First-principles data

1. free-standing (112) slab of tetragonal (P42/nmc) Hf0.5Zr0.5O2 with 8 cation layers, indexed using lattice parameters 3.6, 3.6 and 5.2 Å, alternating planes of hafnium and zirconium, uptake of 1 HCl per 37 Å² cell on each face: r²SCAN+rVV10 (remark: not checked against measurements; it may have no barrier to the lower form; sensitive to the arrangement of H; only metastable) abs(E_vac(top face) − E_vac(bottom face)) 0.14 eV
2. Ar at the Σ13 (320)[001] symmetric tilt grain boundary in fcc Cu, one solute atom per 0.69 nm²: r2SCAN (remark: only its sign was checked against measurements) Rice-Wang strengthening energy per solute atom (positive = strengthening, negative = embrittling), solute left at its as-cleaved site -4.16 eV, ΔW_sep per unit area, no solute redistribution after cleavage -0.96 J/m2
3. near-interface V_Si under pseudomorphic Ge on the (001) face of Si, 0.7 Å into Si from interface 1, site bonded to 2 Ge and 2 Si: TASK (remark: one site in one model; a nearby site is lower; a lower state of another sort isn't counted; the same calculation in HSE06 missed its lab check) effective correlation energy U for defect charge q = -1 0.29 eV
4. Si, carbon-chlorine pair (C_{Si}–Cl_{i}), N↑ − N↓ equivalent to 1 μB at q = 0 and 0 μB at q = -1, higher-lying local minimum at q = -1: HSE06 (remark: one charge would lose its carrier to a band; such energies were too low in their lab check) vertical optical transition energy for electron ionization at q = -1 0.07 eV, vertical emission energy for recombination of a valence band hole with the defect in charge state -1 1.08 eV
5. hydroxylated α-cristobalite SiO2(101) (single silanols, 4.9 OH/nm²), gain peak (mostly the scissor of CH2 bonded to C and O) in the infrared difference spectrum (after less before, reacting groups only, field normal to the surface, 20 cm-1 line width) of the step O-HfCl3* + glycol → O-HfCl2(OCH2CH2OH)* + HCl (earlier: HfCl4 binds at O-H and loses Cl as HCl), cell area 1.6 nm²: r²SCAN+rVV10 (remark: not checked against measurements; the product may have lower forms) increase in IIR per cell, reported as one line of the same peak amplitude 6.8 km/mol
6. bare (111)-oriented rhodium surface, ordered monolayer of the thiol C11H24OS (R-SH → RS* + ½ H2, R = 11-hydroxyundecyl), packing density 4.6 molecules/nm², 2 per supercell: optB88-vdW on rev-vdW-DF2 geometries (remark: not checked against measurements; noisy by about 0.05 eV) Φ_bare 5.47 eV
7. gas-phase abstraction from GeH4 by CF3 to form GeH3 and CHF3: transition-state theory with Eckart tunneling on PW6B95-D3(BJ)//ωB97X-D3(BJ) log10 k at 100 °C (high-pressure limit, k in cm³ molecule⁻¹ s⁻¹) -13.2, log10 k at 200 °C (high-pressure limit, k in cm³ molecule⁻¹ s⁻¹) -13.0, log10 k at 300 °C (high-pressure limit, k in cm³ molecule⁻¹ s⁻¹) -12.8, log10 k at 400 °C (high-pressure limit, k in cm³ molecule⁻¹ s⁻¹) -12.6
8. gaseous InHF2, name: difluorohydridoindium: binary-encounter-Bethe (BEB) theory on G0W0 levels//ωB97X-D3(BJ) (remark: not checked against measurements) total EI cross section (200 eV) 6.25 Å², total EI cross section (500 eV) 4.16 Å², total EI cross section (1000 eV) 2.66 Å²
9. intermetallic NiAl (Pm-3m, cubic), V_Ni–He complex, He with 8 Al and 6 Ni neighbors, including vacancy formation, chemical potentials from gaseous He and pure Ni: RPBE on rescaled r²SCAN geometries (remark: not checked against measurements) solution energy without ZPE correction 2.95 eV, E_sol incl. r2SCAN ZPE 3.04 eV
10. transition state of the gas-phase oxidative addition Pt(CH3)2(cod) + HF → PtH(CH3)2(cod)F, singlet path; cod: 1,5-cyclooctadiene: ωB97X-D3(BJ) absolute value of the imaginary frequency 1118 cm-1, sum of Hirshfeld atomic charges Σq over the fragment from reactant 1 0.26 e
11. WN (Pm-3m), Sb on W's site, rich limits set by the pure elements or spontaneous vacancies, ignoring other compounds: r2SCAN (remark: not checked against measurements) heat of solution of bulk antimony at the W-rich limit 5.16 eV, heat of solution of bulk antimony at the N-rich limit 4.20 eV
12. clean AlN(10-10), Cl atom (bonded to Al of the surface) of reacted Si2Cl6 (split into Cl4Si2 (on Al and N) and 2 × Cl (on Al)), areal coverage of 1.08 per square nanometer: r²SCAN ΔSCF on r²SCAN+rVV10 geometries (remark: its lab check passed, but had no case like this; other products may be lower) binding energy Eb of the chlorine 2p3/2 level with respect to the vacuum level of the surface without adsorbates (calibrated to one measured line) 202.86 eV